HSE06 run on La3AlS6 (space group Cmc2_1), Al 2p3/2 finished: core-level binding energy referenced to the VBM = 72.53 eV
r2SCAN run on Gd5Ru2O12 (space group C2/m), O 1s core level, reference: IrO2, in space group 136 finished: core-level binding energy referenced to the VBM = 528.40 eV, shift in binding energy = -1.60 eV, core-level shift in the initial-state approximation = -2.53 eV, final-state contribution to the CLS = 0.92 eV
r2SCAN run on PbSnTe2 (space group P4/mmm), Pb 4f, reference: lead, in space group 225 finished: core-level binding energy referenced to the VBM = 137.74 eV, shift in binding energy = 0.84 eV, core-level shift in the initial-state approximation = 0.39 eV, final-state contribution to the CLS = 0.44 eV
r2SCAN run on α′-digallium trisulfide (space group Cc), S 2p, reference: 2H-TaS2, in space group 194 finished: core-level binding energy referenced to the VBM = 161.34 eV, shift in binding energy = 0.53 eV, core-level shift in the initial-state approximation = -0.21 eV, final-state contribution to the CLS = 0.75 eV